| crystal | space group | system | theory | remark | result |
|---|---|---|---|---|---|
| GeYInSe4 | I-4m2 | - | LAK | doubtful | density of states within about 0.2 eV of the Fermi energy 0.137 states/eV per atom |
| SnSi3C2Ge2 | P3m1 | - | PBE | - | density of states within about 0.2 eV of the Fermi energy 0.217 states/eV per atom |
| Bi₂SZn₄ | P4/mmm, No. 123 | - | r2SCAN | - | density of states within about 0.2 eV of the Fermi energy 0.332 states/eV per atom |
| ordered Hf₀.₇₅Zr₀.₂₅N | C2/m, No. 12 | -3% biaxial strain parallel to (010) | PBE | - | density of states within about 0.2 eV of the Fermi energy 0.299 states/eV per atom; mean biaxial stress (tension positive) -16.85 GPa |
| Co₂HfSi | P4/mmm, No. 123 | -0.5% [110] uniaxial strain | rev-vdW-DF2 | - | density of states within about 0.2 eV of the Fermi energy 0.668 states/eV per atom |
| B2 RuSc | - | - | r2SCAN | - | density of states within about 0.2 eV of the Fermi energy 0.806 states/eV per atom; average vF 5.839 10⁵ m/s |
| MoS₁₀Sn₂W₂ | - | two-dimensional crystal | optB88-vdW | - | density of states within about 0.2 eV of the Fermi energy 0.238 states/eV per atom |
| BiCl₂N₂Nb | Cmmm, No. 65 | - | PBE | doubtful: the k-mesh, or the interpolation on it, may be too coarse | density of states within about 0.2 eV of the Fermi energy 0.203 states/eV per atom |
| HfGeSi | Fdd2 | at 1.5 GPa | PBEsol | - | density of states within about 0.2 eV of the Fermi energy 0.324 states/eV per atom |
| MoRe₃ | Pmm2, No. 25 | - | LDA | - | density of states within about 0.2 eV of the Fermi energy 1.045 states/eV per atom; average vF 4.106 10⁵ m/s |
| BaLaFe2O6 | Fm-3m | spins ferromagnetic | LDA | - | density of states within about 0.2 eV of the Fermi energy 0.353 states/eV per atom; spin polarization near the Fermi level -49.40 %; highest spin magnetic moment among all atomic sites 2.587 μ_B |
| AgCa₂Co | P4/mmm, No. 123 | (001)-plane biaxial strain: +2%, cell clamped out of plane | PBEsol | - | density of states within about 0.2 eV of the Fermi energy 1.067 states/eV per atom; average vF 2.542 10⁵ m/s; spin polarization near the Fermi level -65.84 %; highest spin magnetic moment among all atomic sites 1.064 μ_B; energy relative to the unstrained structure 4.485 meV atom⁻¹; mean biaxial stress (tension positive) 1.738 GPa |
| AgAl | R-3m | started as R-3m | LDA | - | density of states within about 0.2 eV of the Fermi energy 0.286 states/eV per atom |
| PdPb2 | I4/mcm | +1% biaxial strain in the (001) plane | PBE | - | density of states within about 0.2 eV of the Fermi energy 0.514 states/eV per atom; energy relative to the unstrained structure 1.509 meV atom⁻¹; mean biaxial stress (tension positive) 1.002 GPa |
| D03 Fe₃Ni | - | under an applied pressure of 6 GPa | LDA | - | density of states within about 0.2 eV of the Fermi energy 1.310 states/eV per atom; average vF 1.871 10⁵ m/s; spin polarization near the Fermi level -55.82 %; highest spin magnetic moment among all atomic sites 2.545 μ_B |
| CoGeNiSi | Pmc2₁, No. 26 | -4.5% [100] uniaxial strain | rev-vdW-DF2 | - | density of states within about 0.2 eV of the Fermi energy 0.371 states/eV per atom |
| AgCoTaZn | P4mm, No. 99 | under an applied pressure of 8 GPa | revPBE | - | density of states within about 0.2 eV of the Fermi energy 0.760 states/eV per atom |
| HfCl₃ (hafnium trichloride) | P6₃/mcm, No. 193 | under an applied pressure of 1 GPa | r2SCAN+D3(BJ) | doubtful | density of states within about 0.2 eV of the Fermi energy 0.298 states/eV per atom |
| blue gold (AuIn₂) | - | - | PBE | - | density of states within about 0.2 eV of the Fermi energy 0.347 states/eV per atom; average vF 11.36 10⁵ m/s |
| L12 Ni₃Pt | Pm3̄m, No. 221 | - | rVV10 | - | density of states within about 0.2 eV of the Fermi energy 1.644 states/eV per atom; spin polarization near the Fermi level -69.92 %; Hill shear modulus 84.94 GPa; E_Hill 222.4 GPa; elastic constant C11 266.0 GPa; elastic constant C12 157.8 GPa |
| Pd2GeSi | Pmn21 | +1.5% biaxial strain in the (001) plane | LDA | - | density of states within about 0.2 eV of the Fermi energy 0.229 states/eV per atom; energy relative to the unstrained structure 4.516 meV atom⁻¹; mean biaxial stress (tension positive) 3.139 GPa |
| L11 CuNi | - | under an applied pressure of 1.5 GPa | PBEsol | doubtful | density of states within about 0.2 eV of the Fermi energy 0.845 states/eV per atom |
| MnNbSi2 | P21 | +1.6% uniaxial strain along [010], other dimensions held | PBEsol | - | density of states within about 0.2 eV of the Fermi energy 0.681 states/eV per atom; spin polarization near the Fermi level 2.68 %; highest spin magnetic moment among all atomic sites 1.168 μ_B; energy relative to the unstrained structure 3.637 meV atom⁻¹; uniaxial stress (+ tensile, − compressive) 5.206 GPa |
| Al₄NPSb₂ | R3m, No. 160 | under an applied pressure of 0.5 GPa | PBEsol | - | density of states within about 0.2 eV of the Fermi energy 0.195 states/eV per atom |